Calculated properties

According to SevenNet-l3i5 (machine-learned potential), neutral interstitial O in BaH$_{4}$O$_{3}$ (space group Pmc2$_{1}$, No. 26) (supercell size: 32 atoms, reference: pure elements) has a defect formation energy of 0.94 eV. According to r2SCAN meta-GGA, a neutral vacancy on the Zn sublattice in MgCdZn$_{2}$O$_{4}$ (space group Pmm2, No. 25) (supercell size: 32 atoms, reference: pure elements) has a defect formation energy of 6.39 eV.